formula & symmetry & method & ΔH$_{f}$ [eV per atom] \\
\hline
LuO(OH) & R3m & r²SCAN+D4 & -2.80 \\
cubic RbNbO$_{3}$ & - & r²SCANh & -2.68 \\